At the PBEsol level, the (110) facet of VPd [P4/mmm] (thickness t = 9.4 Å) shows a computed energy gap of 0.00 eV.

At the PBEsol level, K$_2$IBr$_3$ [C2/m] (remark: doubtful) shows an atomic volume of 41.1 Å^3/atom.

According to HSE06, Ba$_2$LaO$_3$ [C2/m] has a computed energy gap of 0.00 eV.

According to mBEEF, Si$_{10}$C$_9$Br [Cm] (distant dopant pair) has a computed largest spacing between adjacent energy levels near the Fermi level of 0.598 eV and a computed E$_{gap}$ (HOMO-LUMO) of 0.000 eV.